amorphous Sb34Te66
functional: r²SCAN+rVV10
remark: a learned potential made the glass
optical dielectric constant: 22.5
static relative permittivity: 66.0